Calculated properties

Crystal, System, Functional, Remark, Molecular adsorption energy (negative if bound) [eV]
OH-terminated amorphous HfO2 (6.7 OH nm⁻²), "tetraisopropoxohafnium adsorbed on a full inhibitor layer of acetic acid (bound by AcOH + OH* → C2H3O2* + H2O; 6.7 per nm²), slab cell with a surface area of 1.19 nm²", r2SCAN+rVV10, not checked against measurements; crowded by its periodic images; one patch of a glass that a learned potential made, -1.06